First-principles data

crystal	symmetry	case	lab value	method	remark	Debye temperature from elastic constants [K]
omega-phase titanium	-	-	Ti (phase not stated): Debye temperature = 420 K (low temperature limit)	spline MEAM (force field)	-	419.8
B2 iron monoaluminide	-	-	-	LDA	-	651.1
Si5CGe4	#44	-	-	PBEsol	doubtful	502.4
In2AlP3	I-4m2	-	-	PBE	-	343.2
AlIn2Sb3	#119	-	-	r2SCAN	-	228.0
AlScZnO4	#74	at the lattice parameters of ZnGaAlO4	-	PBEsol	-	653.9
Ge3C	P3m1	-	-	GFN1-xTB (tight binding)	-	310.6
Ga4Zn	#68	-	-	PET-OMat-S (machine-learned potential)	-	166.2